formula  system  functional  remark  result
α-cristobalite SiO2(101) with 4.9 single silanols per nm²  band of the torsion of OH bonded to Si (mixed with the bend of HfH bonded to five C, N and O; the lower in wavenumber of 2 such; one mode per cell) at the reacting site after the step O-Hf(C5H5)(NMe2)2* → O-HfH(C5H5)(NMe2)* + MeN=CH2 (earlier: HfCp(NMe2)3 binds at O-H and loses NMe2 as HNMe2), 1.6 nm² cell  PBEsol  not checked against measurements; the product may have lower forms; less sure, as it couples to atoms that were held; rough, from few k-points  in-plane IR intensity per cell (x + y) 99 km/mol
clean (2 × 1) Si(001) surface  band of the rock of CH3 bonded to Si (mixed with the wag of SiH2 bonded to C and Ge; the lower in wavenumber of 2 such; one mode per cell) at the reacting site after the step SiH3CH3(g) → SiH2CH3* + H* (at neighbouring atoms of two dimers in one row (bare Si and bare Ge)), 2.4 nm² surface cell  r2SCAN+rVV10  not checked against measurements; this method's intensities are noisy on Si and Ge, and weak ones by twofold or more; the product may have lower forms  IIR per cell (E ⊥ surface) 110 km/mol